First-principles data

At the r2SCAN level, Si3Ge in the P-4m2 structure with 0.521% substitution of Si by Te (1.9×10²⁰ cm⁻³) (ordered alloy host, neutral periodic dopants, site surrounded by 2 Si and 2 Ge, undoped r2SCAN lattice kept, Wyckoff site symmetry mm2, no SOC) (remark: the same calculation in HSE06 missed its lab check; another form is close in energy, and other methods may prefer it; the sampled k-points may miss some valleys) shows a m*_opt (undoped host + jellium, same electron concentration) of 0.432 m₀ and an unscreened ω_p of the jellium-compensated pristine host at equal electron concentration of 1.10 eV.
At the LAK on r2SCAN geometries level, heavily tellurium-doped GaP (F-43m, 1.5×10²¹ dopant atoms/cm³ on 6.25% of the phosphorus sites) (regularly spaced neutral dopants, constrained to the pristine r2SCAN cell, no SO coupling) (remark: the same calculation in HSE06 missed its lab check; the sampled k-points may miss some valleys) shows a m*_opt (undoped host + jellium, same electron concentration) of 0.431 m₀ and an unscreened ω_p of the jellium-compensated pristine host at equal electron concentration of 2.22 eV.
At the TASK on r2SCAN geometries level, InAlP2 in the P-4m2 structure with 6.25% substitution of Al by Cd (6.8×10²⁰ cm⁻³) (ordered-alloy model without spin-orbit coupling, periodic arrangement of neutral dopant atoms, undoped bulk r2SCAN cell dimensions) (remark: the same calculation in HSE06 missed its lab check) shows a Drude effective mass for an equal density of holes in the rigid bands of the undoped host of 0.646 m₀ and an unscreened plasma energy of the undoped host in the rigid-band approximation at the same hole concentration of 1.21 eV.
At the r2SCAN on r2SCAN+rVV10 geometries level, 2H-MoSe2 (P63/mmc) with Sb on 2.08% of the Se sites (6.7×10²⁰ cm⁻³) (bulk layered crystal, periodic array of neutral dopants, at the undoped r2SCAN+rVV10 lattice, no spin-orbit coupling) (remark: the same calculation in HSE06 missed its lab check) shows a Drude effective mass for an equal density of holes in the rigid bands of the undoped host of 1.00 m₀ and an unscreened plasma energy of the undoped host in the rigid-band approximation at the same hole concentration of 0.963 eV.
According to HSE06 on r2SCAN geometries, α-Ga2O3 (R-3c) doped with Sn on 6.25% of the Ga sites (2.6×10²¹ cm⁻³) (regularly spaced neutral dopants, constrained to the pristine r2SCAN cell, no SO coupling) (remark: this method missed its lab check) has a m*_e,opt of the undoped host in the RBA at matched carrier density of 0.513 m₀ and an unscreened ħω_p (undoped host, rigid bands, same electron concentration) of 2.64 eV.
At the LAK on r2SCAN+rVV10 geometries level, 2H-phase MoTe2 (P63/mmc) with 2.08% I-for-Te substitution (dopant concentration 5.4×10²⁰ cm⁻³) (neutral dopants periodically arranged in the layered bulk, cell fixed to the undoped r2SCAN+rVV10 one, spin-orbit interaction omitted) (remark: the same calculation in HSE06 missed its lab check; the sampled k-points may miss some valleys) shows a m*_opt (undoped host + jellium, same electron concentration) of 0.600 m₀ and an unscreened ω_p of the jellium-compensated pristine host at equal electron concentration of 1.11 eV.
At the LAK on r2SCAN geometries level, heavily silicon-doped AlAs (F-43m, 1.4×10²¹ dopant atoms/cm³ on 6.25% of the aluminum sites) (regularly spaced neutral dopants, constrained to the pristine r2SCAN cell, no SO coupling) (remark: the same calculation in HSE06 missed its lab check) shows a m*_e,opt of the undoped host in the RBA at matched carrier density of 0.461 m₀ and an unscreened ħω_p (undoped host, rigid bands, same electron concentration) of 2.02 eV.
At the r2SCAN level, InAlP2 (P-4m2) with Be on 3.12% of the In sites (3.4×10²⁰ cm⁻³) (ordered alloy, periodic array of neutral dopants, at the undoped r2SCAN lattice, no spin-orbit coupling) (remark: the same calculation in HSE06 missed its lab check) shows a Drude effective mass for an equal density of holes in the rigid bands of the undoped host of 0.589 m₀ and an unscreened plasma energy of the undoped host in the rigid-band approximation at the same hole concentration of 0.893 eV.
At the TASK on r2SCAN geometries level, heavily carbon-doped BAs (F-43m, 1.1×10²¹ dopant atoms/cm³ on 3.12% of the arsenic sites) (regularly spaced neutral dopants, constrained to the pristine r2SCAN cell, no SO coupling) (remark: the same calculation in HSE06 missed its lab check) shows a Drude effective mass for an equal density of holes in the rigid bands of the undoped host of 0.311 m₀ and an unscreened plasma energy of the undoped host in the rigid-band approximation at the same hole concentration of 2.25 eV.
According to r2SCAN, heavily carbon-doped BP (F-43m, 2.7×10²¹ dopant atoms/cm³ on 6.25% of the phosphorus sites) (regularly spaced neutral dopants, constrained to the pristine r2SCAN cell, no SO coupling) (remark: the same calculation in HSE06 missed its lab check) has a Drude effective mass for an equal density of holes in the rigid bands of the undoped host of 0.446 m₀ and an unscreened plasma energy of the undoped host in the rigid-band approximation at the same hole concentration of 2.88 eV.
According to TASK on r2SCAN+rVV10 geometries, 2H-MoS2 (P63/mmc) with Ta on 3.12% of the Mo sites (5.8×10²⁰ cm⁻³) (bulk layered crystal, periodic array of neutral dopants, at the undoped r2SCAN+rVV10 lattice, no spin-orbit coupling) (remark: the same calculation in HSE06 missed its lab check) has an optical mass of the pristine host at the same hole density with compensating jellium of 0.813 m₀ and a bare plasma energy of the undoped host with the same number of holes in jellium of 0.989 eV.
At the r2SCAN level, chlorine-doped cubic SrTiO3 (space group Pm-3m), 4.17% O-site substitution, 2.1×10²¹ cm⁻³ (regularly spaced neutral dopants, constrained to the pristine r2SCAN cell, no SO coupling) (remark: the same calculation in HSE06 missed its lab check; forms that distort the whole host were lower) shows a m*_e,opt of the undoped host in the RBA at matched carrier density of 0.783 m₀ and an unscreened ħω_p (undoped host, rigid bands, same electron concentration) of 1.92 eV.
At the r2SCAN level, α-Ga2O3 (R-3c) with Hf on 1.56% of the Ga sites (6.5×10²⁰ cm⁻³) (periodic array of neutral dopants, at the undoped r2SCAN lattice, no spin-orbit coupling) (remark: the same calculation in HSE06 missed its lab check) shows a m*_e,opt of the undoped host in the RBA at matched carrier density of 0.374 m₀ and an unscreened ħω_p (undoped host, rigid bands, same electron concentration) of 1.55 eV.
According to r2SCAN, cubic SrTiO3 (Pm-3m) with Ce on 6.25% of the Sr sites (1.0×10²¹ cm⁻³) (periodic array of neutral dopants, at the undoped r2SCAN lattice, no spin-orbit coupling) (remark: the same calculation in HSE06 missed its lab check; forms that distort the whole host were lower) has a m*_e,opt of the undoped host in the RBA at matched carrier density of 0.737 m₀ and an unscreened ħω_p (undoped host, rigid bands, same electron concentration) of 1.40 eV.
At the LAK on r2SCAN geometries level, Ce-doped α-Ga2O3 (space group R-3c), 1.56% Ce on the Ga sublattice, 6.5×10²⁰ cm⁻³ (regularly spaced neutral dopants, constrained to the pristine r2SCAN cell, no SO coupling) (remark: the same calculation in HSE06 missed its lab check; dopant states pin the Fermi level, so the carrier count is an estimate) shows a m*_e,opt of the undoped host in the RBA at matched carrier density of 0.288 m₀ and an unscreened ħω_p (undoped host, rigid bands, same electron concentration) of 0.635 eV.
According to LAK on r2SCAN geometries, BAs:Mg (F-43m, N_Mg = 5.7×10²⁰ cm⁻³, 1.56% of B sites) (regularly spaced neutral dopants, constrained to the pristine r2SCAN cell, no SO coupling) (remark: the same calculation in HSE06 missed its lab check) has a Drude effective mass for an equal density of holes in the rigid bands of the undoped host of 0.338 m₀ and an unscreened plasma energy of the undoped host in the rigid-band approximation at the same hole concentration of 1.53 eV.